DFT results

[DFT (r2SCAN)] CuAl2 (I4/mcm), Mg on Cu's site: q_Bader(Mg) = 1.51 e, magnetic moment on the Mg atom = 0.0 μB, defect relaxation volume = 12.4 Å3, nearest Mg–Cu separation = 2.41 Å, nearest Mg–Al separation = 2.71 Å
[DFT (PBEsol)] La-substituted wurtzite GaN (16.7% cation-site substitution), (0001) film, equibiaxial strain +1%, one SQS realization, cell contents Ga40La8N48 (remark: not checked against measurements): ε_⊥(0) relative to c at fixed strain = 13.73, static dielectric constant along c at fixed strain = 15.62
[RPBE + transition-state theory with a kT/h prefactor] a Ge dangling bond (backed by three O) near the interface of GeO2 on Ge(111), 5.9 Å into the amorphous GeO2 from interface 2, total charge 0, reaction: Ge• + H2 → Ge-H + H (remark: one path at one site in one model; not checked against measurements): order of magnitude, log10(k/s⁻¹), of the forward rate with zero-point vibrational energy correction at 125 °C = -4.0, order of magnitude, log10(k/s⁻¹), of the forward rate with zero-point vibrational energy correction at 400 °C = 3.1
[DFT (PBEsol)] F at the Cu(111)/α-quartz SiO2(0001) coincidence interface with O-terminated SiO2, area per solute 0.66 nm², supercell with 4:1 surface cells, rotation angle 0°, in-plane strains in SiO2 of 2.8% and 2.8% (remark: not checked against measurements; an idealized interface, with no sites tried inside the SiO2): E_seg,min (from a bulk Cu substitutional site, negative if bound) = -2.07 eV